First-principles data

Calculations on the 12 O atoms (those within 4 Å of the defect) at an O vacancy holding one H (charge +1; as H on metal; the missing O was bonded to 2 In and 1 Zn; nearest metals In at 1.9 Å, In at 2.0 Å, In at 3.2 Å, Zn at 3.4 Å and In at 3.4 Å) in amorphous InGaZnO4 of low density (5.53 g/cm³) with r2SCAN meta-GGA (remark: not checked against measurements; a learned potential made the glass; includes a lasting rearrangement of the glass; without the cell's charged background, about 0.2 eV higher per unit of positive charge) yield a mean initial-state O 1s binding-energy shift (relative to the same atoms without the defect) of -0.12 eV.

With r2SCAN ΔSCF on r2SCAN+rVV10 geometries, we obtain for an N atom (in a molecule with no bond to the surface; bonded to 2 H and C; donating an H bond to O) of intact adsorbed (3-aminopropyl)triethoxysilane on non-crystalline SiO2 carrying 4.1 Si-CH3 terminations per nm² of surface (coverage 0.69 × 10¹⁴ cm⁻²) (remark: its lab check passed, but had no case like this; one small patch, and a learned potential made the glass) a core-level N 1s binding energy (from the vacuum level of the adsorbate-free surface, calibrated to one measured line) of 403.35 eV.